Crystal & Symmetry & Method & Lowest optical phonon at Γ (negative if imaginary) by r2SCAN+U [cm⁻¹] & Highest phonon at Γ without the LO shift by r2SCAN+U [cm⁻¹] & Lowest phonon among the waves that double the cell (negative if imaginary) by r2SCAN+U [cm⁻¹] & Most imaginary phonon (negative, or 0 if there is none) by r2SCAN+U [cm⁻¹] & Top of the phonon spectrum by r2SCAN+U [cm⁻¹] & Mean phonon frequency by r2SCAN+U [cm⁻¹] \\
\hline
AlWO2Cl4 & C2/m & harmonic phonons (r²SCAN+U+rVV10, with PBEsol+U's Born charges) & 108 & 953 & 32 & 0 & 1033 & 293 \\